Computed values

Q: What does r2SCAN+rVV10 give for cubic Cs2NaVCl6 [Fm-3m]?
A: The D_calc is 3.41 g/cm3, the decomposition energy (negative if stable) is -18 meV per atom and the cohesive energy Ec is 3.68 eV atom⁻¹.

Q: What does r2SCAN+rVV10 give for tetragonal Ca3H4Br2 [I4/mmm]?
A: The D_calc is 3.05 g/cm3, the decomposition energy (negative if stable) is 9 meV per atom and the cohesive energy Ec is 3.36 eV atom⁻¹.

In the lab, Y2O2S (hexagonal, P-3m1) shows a density of 4.9 g/cm³.
Q: What does r2SCAN give for hexagonal yttrium oxysulfide [P63/mmc]?
A: The D_calc is 4.87 g/cm3, the decomposition energy (negative if stable) is 6 meV per atom and the cohesive energy Ec is 6.89 eV atom⁻¹.

Q: What does r2SCAN give for Ba3Nd2Y2O9 [R32]?
A: The D_calc is 5.94 g/cm3 and the decomposition energy (negative if stable) is 13 meV per atom.